We ran SevenNet-0 (machine-learned potential) on Au1 Sr4 Zn3 (space group No. 25) and found that its formation energy per atom is -0.4 eV atom⁻¹.

When Al1 Co2 Nd2 (space group No. 71) (external pressure of 5 GPa) is calculated with PBEsol+DMFT, the long-time d-shell moment in the paramagnet (maximum over sites) is 0.148 μB, the largest unscreened (instantaneous) d-shell local moment is 1.413 μB and the m*/m_band is 1.246.

We ran MS0 on anti-CdI2-type dititanium oxide (space group No. 164) (uniaxial [1-100] strain of -1%) and found that its density of states within about 0.2 eV of the Fermi energy is 0.324 states/eV per atom, its mean Fermi speed is 4.361 10⁵ m/s, its strain energy is 1.229 meV per atom and its σ_uniaxial (tensile > 0) is -3.467 GPa.

We ran GGA-PBEsol on Fe1 Ge3 Ir4 Sr2 (space group No. 115) (uniaxial [110] strain of +0.75%) and found that its magnetization M is 0.3 μB/atom.

We ran v2-sregTM on Co3 Ir3 Ta1 W1 (space group No. 38) (external pressure of 20 GPa) and found that its calculated E_g is 0.0 eV.

We ran rVV10 on Au1 F5 Ga1 (space group No. 85) and found that its V/N is 15 A^3/atom.

We ran LDA on niobium pentaiodide (space group No. 2) (external pressure of 6 GPa) (remark: doubtful: the gap is so narrow that the bands may be inverted) and found that its harmonic mean of the directional hole effective masses is 0.328 m0.

We ran WC on Al4 La1 Nb2 (space group No. 139) and found that its density of states within about 0.2 eV of the Fermi energy is 0.800 states/eV per atom.

When Ag4 Ge2 Hg1 S7 (space group No. 9) is calculated with B1WC, the calculated min. direct gap is 1.602 eV.

When TiMo6 (space group Fmmm) is calculated with HSE, the formation energy per atom is 0.0 eV atom⁻¹.

We ran r²SCAN on MgPd3Cu2 (space group P-3m1) and found that its reflectivity at 589 nm is 63.15 %, its refractive index at 589 nm is 2.363, its extinction coefficient k at 589 nm is 3.787 and its extinction coefficient k at 193 nm is 1.487.

When O6 Pd2 Ti1 (space group No. 162) is calculated with MS2, the V/N is 10 A^3/atom.

When Cu5AgSe (space group P4/mmm) is calculated with r²SCAN, the density is 8.400 g/cm³, the average nearest-neighbor distance is 2.563 Å, the lattice constant a is 3.736 Å, the c-axis length is 7.147 Å and the average Cu-site bond length (first coordination sphere) is 2.680 Å.

When Ba1 Co1 Fe1 P2 (space group No. 22) is calculated with GGA-PBEsol, the V/N is 17 A^3/atom.

We ran r²SCAN on TiPt2Al5 (space group I4/mmm) (+2.4% uniaxial strain along [100], other dimensions held) and found that its density of states within about 0.2 eV of the Fermi energy is 0.285 states/eV per atom, its strain energy is 5.843 meV per atom and its σ_uniaxial (tensile > 0) is 5.064 GPa.

When TiSn3O8 (space group Immm) (+1% biaxial strain in the (001) plane) is calculated with MACE-MPA-0 (machine-learned potential), the strain energy is 3.349 meV per atom and the mean in-plane normal stress in the tension-positive convention is 4.341 GPa.

When 4H-germanium carbide is calculated with r2SCAN+D3(BJ)-ATM, the softest optical mode frequency at q = 0 (negative if unstable) is 122.5 cm⁻¹, the ε_∞ (isotropic average) is 7.542, the orientationally averaged refractive index in the long-wavelength limit is 2.746 and the birefringence Δn (n_e − n_o) is 0.040.

When Fe1 Ni3 (space group No. 47) is calculated with WC (remark: doubtful: it includes the strain energy of another functional's geometry), the relative energy vs. the Pm-3m polymorph is 35.55 meV per atom.

When CaPdCu (space group Imma) is calculated with HSE, the calculated E_g is 0.0 eV.

We ran r²SCAN on Ga1 Sc1 (space group No. 62) and found that its calculated E_g is 0.0 eV.

When orthorhombic silicon diselenide (space group No. 72) ((001) biaxial strain, ε = -3%) is calculated with LDA (remark: doubtful: it relaxed to a cell whose proportions differ from the given one's by over 8%), the strain energy is 6.548 meV per atom and the mean in-plane normal stress in the tension-positive convention is -1.226 GPa.

When Cu1 Se2 Y1 (space group No. 12) is calculated with HSE12s, the calculated min. direct gap is 2.237 eV and the harmonic mean of the directional hole effective masses is 0.604 m0.

We ran HSE06+D3 on C16H10ZnN4O2 (space group P-1) and found that its calculated min. direct gap is 3.509 eV.

When Ta12AlSi5C6 (space group P-62m) is calculated with LDA, the calculated E_g is 0.0 eV.